First-principles data

tetragonal Ga3Pt4Ba2Ge in P-4m2 was studied in DFT-r2SCAN, where its volume equals 21.0 Å³/atom. Within DFT-r2SCAN, Ba2H3F in Pmc21 is found to have a mean Bader effective charge QB of Ba of 1.50 e, a mean Bader effective charge QB of H of -0.71 e and a mean Bader effective charge QB of F of -0.87 e. monoclinic MoGdBa2O6 in C2/m was studied in r2SCAN+U, where its ΔE to next VB (same spin) equals 1.55 eV. monoclinic Sc2BrCl2 in C2/m was studied in r2SCAN+rVV10, where its principal component of the electric field gradient at the bromine site equals 6.56 ×10²¹ V/m², its EFG asymmetry parameter η at the Br site equals 0.17, its Br quadrupolar coupling magnitude equals 48.9 MHz and its highest ν_NQR(Br) equals 24.6 MHz.